| formula | case | functional | remark | C44 [GPa] | C55 [GPa] | C66 [GPa] |
|---|---|---|---|---|---|---|
| Y,Ta-codoped polar orthorhombic ZrO$_{2}$ (Pca2₁) with 3.12% Y and 3.12% Ta on the cation sites | mechanically free, single Zr$_{30}$YTaO$_{64}$ SQS, monodomain, long axis as 1, polarization as 3, sign of P taken from the fluorite reference | r2SCAN | not checked against measurements | 85 | 82 | 119 |
| polar orthorhombic (Pca21) HfO2 with Ba on 3.12% of the cation sites and compensating vacancies on 1.56% of the O sites | (111) film at +3% biaxial strain, one quasi-random Hf31BaO63 cell, single domain, axis 1 the long one and 3 along the polarization as counted from fluorite | r2SCAN | not checked against measurements | 74 | 11 | 83 |
| Hf$_{0.5}$Zr$_{0.5}$O$_{2}$ (polar orthorhombic Pca2₁) doped with La on 18.8% of the cation sublattice and charge-balanced by vacancies on 4.69% of O sites | mechanically free, single Hf$_{13}$Zr$_{13}$La$_{6}$O$_{61}$ SQS, monodomain, long axis as 1, polarization as 3, sign of P taken from the fluorite reference | HSE06 | not checked against measurements; the polar phase is strongly distorted | 73 | 60 | 76 |
| Ce-substituted Pca2₁ Hf$_{0.25}$Zr$_{0.75}$O$_{2}$, 6.25% of cation sites | mechanically free, single Zr$_{23}$Hf$_{7}$Ce$_{2}$O$_{64}$ SQS, monodomain, long axis as 1, polarization as 3, sign of P taken from the fluorite reference | LDA | not checked against measurements | 86 | 90 | 126 |
| Ce-substituted Pca2₁ HfO$_{2}$, 18.8% of cation sites | mechanically free, single Hf$_{26}$Ce$_{6}$O$_{64}$ SQS, monodomain, long axis as 1, polarization as 3, sign of P taken from the fluorite reference | PBEsol | not checked against measurements | 80 | 74 | 107 |
| polar orthorhombic (Pca21) Hf0.5Zr0.5O2 with Er on 6.25% of the cation sites and compensating vacancies on 1.56% of the O sites | (111) film at 0% biaxial strain, one quasi-random Hf15Zr15Er2O63 cell, single domain, axis 1 the long one and 3 along the polarization as counted from fluorite | r2SCAN | not checked against measurements | 85 | 77 | 114 |
| Hf$_{0.5}$Zr$_{0.5}$O$_{2}$ (polar orthorhombic Pca2₁) doped with Ga on 6.25% of the cation sublattice and charge-balanced by vacancies on 1.56% of O sites | biaxially strained (0%) (111) film, one Hf$_{15}$Zr$_{15}$Ga$_{2}$O$_{63}$ special quasi-random supercell, monodomain state, direction 1 the long axis and direction 3 the polar axis, with P measured from fluorite | r2SCAN+rVV10 | not checked against measurements | 76 | 69 | 108 |
| Sc,V-codoped polar orthorhombic ZrO$_{2}$ (Pca2₁) with 6.25% Sc and 6.25% V on the cation sites | mechanically free, single Zr$_{28}$Sc$_{2}$V$_{2}$O$_{64}$ SQS, monodomain, long axis as 1, polarization as 3, sign of P taken from the fluorite reference | LDA | not checked against measurements | 72 | 62 | 94 |
| Sc,W-codoped polar orthorhombic Hf$_{0.5}$Zr$_{0.5}$O$_{2}$ (Pca2₁) with 6.25% Sc and 3.12% W on the cation sites | mechanically free, single Zr$_{15}$Hf$_{14}$Sc$_{2}$WO$_{64}$ SQS, monodomain, long axis as 1, polarization as 3, sign of P taken from the fluorite reference | LDA | not checked against measurements | 89 | 94 | 133 |
| Ce-substituted Pca2₁ ZrO$_{2}$, 25% of cation sites | mechanically free, single Zr$_{24}$Ce$_{8}$O$_{64}$ SQS, monodomain, long axis as 1, polarization as 3, sign of P taken from the fluorite reference | r2SCAN | not checked against measurements; the polar phase is strongly distorted | 69 | 58 | 86 |
| polar orthorhombic (Pca21) ZrO2 with Ta on 3.12% of the cation sites and N on 1.56% of the anion sites | stress-free, one quasi-random Zr31TaO63N cell, single domain, axis 1 the long one and 3 along the polarization as counted from fluorite | r2SCAN+rVV10 | not checked against measurements | 88 | 90 | 126 |
| Hf$_{0.5}$Zr$_{0.5}$O$_{2}$ (polar orthorhombic Pca2₁) doped with Y on 12.5% of the cation sublattice and charge-balanced by vacancies on 3.12% of O sites | biaxially strained (+2%) (111) film, one Hf$_{14}$Zr$_{14}$Y$_{4}$O$_{62}$ special quasi-random supercell, monodomain state, direction 1 the long axis and direction 3 the polar axis, with P measured from fluorite | r2SCAN+rVV10 | not checked against measurements; the polar phase is strongly distorted | 68 | 51 | 76 |